## WN (space group P63mc), (10-10) surface, 5.0 Å film
DFT (PBE) results
surface energy: 1.08 J/m²

## Al$_{2}$PtCo (space group Pmc2$_{1}$), (0 1 0) face, 20.6-Å-thick slab
DFT (r2SCAN) results
remark: doubtful: it includes the strain energy of another functional's geometry
surface energy: 2.07 J/m²

## fluorite-type CoSi$_{2}$, (1 1 0) face, 3.8-Å-thick slab
DFT (PBEsol) results
surface energy: 1.87 J/m²

## CoMnB$_{4}$ (space group Pmm2), (1 1 0) face, 4.7-Å-thick slab
DFT (PBEsol) results
remark: doubtful
surface energy: 2.72 J/m²

## pyrite-type RuO$_{2}$, (1 1 0) face, 6.8-Å-thick slab
PET-OMAD-S (machine-learned potential) results
surface energy: 1.91 J/m²

## Fe (space group Fm$\bar{3}$m), (0 0 1) face, 6.8-Å-thick slab
EAM (force field) results
surface energy: 1.57 J/m²
measured: Fe (phase not stated): mean surface energy = 2.1 J/m² (generally measured just below melting point)

## ordered Cs$_{0.5}$K$_{0.5}$F (space group P4/mmm), (1 1 0) face, 11.7-Å-thick slab
RPBE results
remark: doubtful: it includes the strain energy of another functional's geometry
surface energy: 0.02 J/m²

## Ti$_{2}$WZrC$_{4}$ (space group R$\bar{3}$m), (11$\bar{2}$0) face, 4.7-Å-thick slab
PET-OMat-S (machine-learned potential) results
surface energy: 3.08 J/m²

## AlAu (space group P2$_{1}$/m), (0 1 0) face, 7.0-Å-thick slab
DFT (PBE) results
surface energy: 0.99 J/m²

## Pd2Zn (space group Pnma), (010) surface, 6.3 Å film
PET-OMat-S (machine-learned potential) results
surface energy: 1.30 J/m²

## Al2GeSiO7 (space group Cm), (010) surface, 7.9 Å film
DFT (PBE) results
remark: doubtful: it includes the strain energy of another functional's geometry
surface energy: 1.62 J/m²

## W3GeSi5 (space group Fmm2), (010) surface, 20.5 Å film
DFT-LDA results
remark: doubtful: it includes the strain energy of another functional's geometry
surface energy: 2.76 J/m²

## Ni$_{2}$CoFe$_{5}$ (space group Cmm2), (0 1 0) face, 7.7-Å-thick slab
DFT (PBEsol) results
surface energy: 2.67 J/m²

## B2 AlNi, (1 1 0) face, 6.1-Å-thick slab
DFT (PBE) results
surface energy: 1.57 J/m²

## MgZn2O3 (space group Immm), (001) surface, 4.5 Å film
optB88-vdW results
remark: doubtful: it includes the strain energy of another functional's geometry
surface energy: 1.84 J/m²

## VTa$_{5}$C$_{6}$ (space group C2/m), (1 0 0) face, 13.2-Å-thick slab
PET-MAD-S 1.6 (machine-learned potential) results
surface energy: 1.28 J/m²

## Na2SeO (space group P4/mmm), (110) surface, 6.2 Å film
MACE-MPA-0 (machine-learned potential) results
surface energy: 0.36 J/m²

## SrB$_{6}$ (space group Pm$\bar{3}$m), (1 1 0) face, 5.9-Å-thick slab
SCAN results
remark: doubtful: it includes the strain energy of another functional's geometry
surface energy: 3.01 J/m²

## Ge$_{2}$BiSbTe$_{5}$ (space group Cm), (0 1 0) face, 12.1-Å-thick slab
DFT-LDA results
remark: doubtful: it includes the strain energy of another functional's geometry
surface energy: 0.25 J/m²

## β-PbF$_{2}$, (1 1 1) face, 3.5-Å-thick slab
DFT-LDA results
remark: doubtful: it includes the strain energy of another functional's geometry
surface energy: 0.49 J/m²

## GaLiO$_{2}$ (space group P4/mmm), (1 1 0) face, 6.4-Å-thick slab
MACE-MPA-0 (machine-learned potential) results
surface energy: 0.34 J/m²

## pyrite-type Bi$_{2}$Pt, (0 0 1) face, 6.7-Å-thick slab
PET-OMat-S (machine-learned potential) results
surface energy: 0.46 J/m²

## PdCoFe$_{2}$ (space group P4/mmm), (1 1 0) face, 7.6-Å-thick slab
revPBE results
remark: doubtful: it includes the strain energy of another functional's geometry
surface energy: 1.97 J/m²

## anatase-type ZrO$_{2}$, (1 1 0) face, 4.2-Å-thick slab
DFT (PBE) results
remark: doubtful: it includes the strain energy of another functional's geometry
surface energy: 1.70 J/m²
measured: ZrO2 (monoclinic, P21/c): mean surface energy = 3.4 J/m² (surface enthalpy, anhydrous surface, averaged over facets, calorimetry on nanoparticles)